Simulation summary

Compound; System; Functional; Average bond length for the stretching mode [Å]; Interatomic force constant along the bond axis, from the Cartesian Hessian [eV/Å²]; Weight of the assigned motion in the band [%]
hydroxylated α-cristobalite SiO2(101) (single silanols, 4.9 OH/nm²); band of the symmetric N-C stretch of CH3 bonded to N (3 modes per cell) at the reacting site before the step O-Mo(NMe2)3* → O-MoH(NMe2)2* + MeN=CH2 (earlier: Mo(NMe2)4 binds at O-H and loses NMe2 as HNMe2), cell area 1.6 nm²; r2SCAN+rVV10; 1.461; 17.9; 62